DFT results

LiAsO₂ (lithium metaarsenite) (P3m1) by SevenNet-0+D3(BJ) (machine-learned potential) => lowest optical phonon at the zone centre (negative if imaginary) -189.2 cm⁻¹
W₅Mo₂ (Fmmm) by PBEsol => calculated band gap 0.00 eV
defect pyrochlore CsW₂O₆, (001) in-plane biaxial strain of +1% by PET-OMat-S (machine-learned potential) => volume 16.4 Å³/atom
ZrGeSi₂O₈ (I4̄), (001) in-plane biaxial strain of -0.75% by rigid-ion Morse (force field) => energy relative to the unstrained cell 2.049 meV/atom, mean in-plane stress, positive in tension -4.456 GPa
cubic aluminium arsenide by PET-MAD-S 1.6 (machine-learned potential) => energy relative to the wurtzite structure -8.41 meV/atom
CsK3Hg4Sb4 (P2/m), +4.5% uniaxial strain along [100], other dimensions held by PBE => mean distance to the nearest neighbour 3.231 Å, shortest distance from Hg to its first shell of neighbours 2.882 Å, longest distance from Hg to its first shell of neighbours 2.924 Å
TiNbRuCo (P4mm) by PBE => density of states within about 0.2 eV of the Fermi level 0.724 states/eV per atom, mean Fermi velocity 2.964 10⁵ m/s, spin polarisation near the Fermi level 21.83 %, largest spin moment on one atom 1.283 μB, Drude plasma energy (mean over directions) 4.242 eV, Drude plasma energy (in the basal plane) 4.458 eV
Ga2AlAs2Sb (P3m1) by r2SCAN+rVV10 => volume 24.6 Å³/atom
ReMoS2Te2 (P3m1) by PBE+SOC => density of states within about 0.2 eV of the Fermi level 0.420 states/eV per atom
SrRu₂As₂ (I4/mmm) by PBEsol => volume 19.0 Å³/atom
ordered Ge₀.₅Si₀.₅O₂ (P2₁), (001) in-plane biaxial strain of +1.5% by PBEsol => electron effective mass 0.58 m_e
Zr₃Mo₂N₅ (R3̄m), external pressure of 4 GPa by PBEsol => lattice constant a 3.154 Å, lattice constant c 37.70 Å, density 8.215 g/cm³, mean distance to the nearest neighbour 2.203 Å, shortest distance from Mo to its first shell of neighbours 2.181 Å, longest distance from Mo to its first shell of neighbours 2.185 Å